## Nb₃Ti₃Si₂ in Pmm2, (1+1) SL
PET-MAD-S 1.6 (machine-learned potential) results
largest normal-mode wavenumber at the simulation cell's Brillouin-zone center: 348.5 cm⁻¹

## NiTa in Pmma
MACE-MPA-0 (machine-learned potential) results
largest normal-mode wavenumber at the simulation cell's Brillouin-zone center: 206.3 cm⁻¹

## NbNaKCl₂Br₄ in Cm, (1+1) SL
SevenNet-0 (machine-learned potential) results
largest normal-mode wavenumber at the simulation cell's Brillouin-zone center: 296.5 cm⁻¹

## CdKTlO₂ in I4mm
SevenNet-l3i5+D3(BJ) (machine-learned potential) results
remark: doubtful: it relaxed to a cell whose proportions differ from the given one's by over 8%
largest normal-mode wavenumber at the simulation cell's Brillouin-zone center: 577.1 cm⁻¹

## Ga₄Pt₄YLa in P4mm, (1+1) SL
SevenNet-0 (machine-learned potential) results
largest normal-mode wavenumber at the simulation cell's Brillouin-zone center: 229.2 cm⁻¹

## NiSrS₃ in P6₃/mmc
MACE-MPA-0 (machine-learned potential) results
largest normal-mode wavenumber at the simulation cell's Brillouin-zone center: 327.4 cm⁻¹